DFT results

formula; space group; case; functional; remark; result
diffusion of the pair of substitutional Cl and a vacancy on Ru sites along the Σ9 (221)[1-10] symmetric tilt grain boundary in CsCl-type RuAl; -; -; RPBE; not checked against measurements; "migration energy barrier in the [1-10] direction 2.71 eV; migration energy barrier in the [11-4] direction 4.06 eV; migration barrier along the easiest direction, referenced to bulk 0.56 eV; migration barrier in the easiest direction minus the bulk's, plus the segregation energy -2.15 eV"
vanadium mononitride; No. 187; cadmium diffusion via vacancies, on V's site, paired with a vacancy of V; DFT (r2SCAN); "not checked against measurements; a structure wasn't relaxed in its final electronic state; activation energies built on it missed their lab check"; "migration barrier within the (001) plane 2.54 eV; E_m (3D), upper bound 2.96 eV; peak energy of the highest impurity–vacancy exchange step, measured from the most strongly bound impurity–vacancy pair 1.24 eV"